According to PET-MAD-S 1.6 (machine-learned potential), CrCo in Pnma (at 5 GPa) has a V/N of 10 Å3/atom.

According to HSE06, GeSi<sub>6</sub>C<sub>7</sub> in Imm2, orthorhombic has a V/N of 10 Å3/atom.

According to PET-OMAD-S (machine-learned potential), K<sub>4</sub>CdZnSn<sub>2</sub> in C2/m, monoclinic (C2/m ordering, 33% unlike pairs) has a V/N of 35 Å3/atom.

According to r2SCAN+D3(BJ), C<sub>8</sub>H<sub>6</sub>N<sub>2</sub>O<sub>2</sub>Te<sub>4</sub> in P-1, triclinic has a V/N of 15 Å3/atom.

At the r2SCAN level, MgPb<sub>3</sub>Sn<sub>2</sub>S<sub>6</sub> in P3m1, trigonal ((0001) biaxial strain, ε = -0.5%) shows a V/N of 24 Å3/atom.

According to r2SCAN, AuAlSnSe4 in I-4 has a V/N of 27 Å3/atom.

According to PET-OMAD-S (machine-learned potential), In3Ga4P6As in R3m has a V/N of 23 Å3/atom.

According to PBEsol, FeCoNi<sub>2</sub> in I4/mmm, tetragonal has a V/N of 11 Å3/atom.

At the rVV10 level, C<sub>6</sub>Cl<sub>8</sub>O<sub>4</sub> in P-1, triclinic shows a V/N of 18 Å3/atom.

According to MACE-MPA-0 (machine-learned potential), Cu<sub>4</sub>ZrSnS<sub>6</sub> in Cm, monoclinic has a V/N of 20 Å3/atom.

At the r2SCAN level, Hg2MgSTe2 in I-4m2 shows a V/N of 32 Å3/atom.

At the r2SCAN level, Mg<sub>3</sub>Pb<sub>4</sub>S<sub>7</sub> in R-3m, rhombohedral (3 GPa) shows a V/N of 22 Å3/atom.

At the PBEsol level, Pt<sub>2</sub>AgCuAl<sub>6</sub> in P3m1, trigonal shows a V/N of 16 Å3/atom.

At the r2SCAN level, Ti3Pd2PtIn3 in P-62m (+1.2% uniaxial strain along [0001]) shows a V/N of 18 Å3/atom.

At the HSE03 level, Ni<sub>4</sub>In in Imma, orthorhombic (remark: doubtful) shows a V/N of 13 Å3/atom.

At the PBEsol level, Mg<sub>2</sub>Zn<sub>5</sub>S<sub>5</sub>Se<sub>2</sub> in R3m, rhombohedral shows a V/N of 21 Å3/atom.